Simulation summary

## gaseous Si(SiCl3)Cl, name: chloro(trichlorosilyl)silicon
ωB97X-D3(BJ) results
Hirshfeld charge on the central Si atom: 0.20 e
Hirshfeld charge on the trichlorosilyl ligand: -0.11 e
Hirshfeld charge on the lone Cl on the central Si: -0.10 e

## gaseous Si(SiMe3)F2⁺, singlet, cation of: difluoro(trimethylsilyl)silicon
ωB97X-D3(BJ) results
Hirshfeld charge on the central Si atom: 0.72 e
Hirshfeld charge on the trimethylsilyl ligand: 0.52 e
Hirshfeld charge on each F atom: -0.12 e